[HSE06] Cd₄OS₃(100) surface (Pmn2₁, No. 31), Cd-terminated, with 2 S beneath, from the bulk band edges: E_vac − E_CBM = 5.16 eV
[HSE06] potassium hypophosphite(001) surface (C2/c, No. 15), H-terminated, with O beneath, from the bulk band edges: E_vac − E_CBM = 0.19 eV